{"compound": "cubic rocksalt (B1) GaN with beryllium and silicon substituting 12.5% and 12.5% of the cations, respectively", "system": "fully relaxed Ga36Be6Si6N48 supercell, one special quasi-random structure", "method": "PBEsol", "remark": "the same calculation in r2SCAN+rVV10 missed its lab check", "energy relative to the wurtzite phase [meV per formula unit]": 817.2}
{"compound": "cubic rocksalt (B1) GaN with zinc and germanium substituting 4.17% and 4.17% of the cations, respectively", "system": "fully relaxed Ga44Zn2Ge2N48 supercell, one special quasi-random structure", "method": "r2SCAN", "remark": "the same calculation in r2SCAN+rVV10 missed its lab check", "energy relative to the wurtzite phase [meV per formula unit]": 930.0}
{"compound": "sphalerite-structure ZnO:(Li,Ga) with 16.7 at.% Li and 16.7 at.% Ga relative to all cations", "system": "fully relaxed Zn32Li8Ga8O48 supercell, one special quasi-random structure", "method": "PBEsol", "remark": "not checked against measurements", "energy relative to the wurtzite phase [meV per formula unit]": -3.8}